DFT results

* Co2ZnSn (space group P4/mmm), (110) surface, 8.6 Å slab: PBE computed band gap 0.0 eV
* Ag2O (space group P42/nnm), neutral O monovacancy (V_O), (001)-oriented, in-plane biaxial strain of +1.5%, supercell size 24 atoms: r²SCAN+D4 computed largest spacing between adjacent energy levels near the Fermi level 1.039 eV, computed electronic gap between occupied and empty levels 1.039 eV [experiment: undoped Ag2O (Pn-3m): band gap = 1.2 eV (300 K)]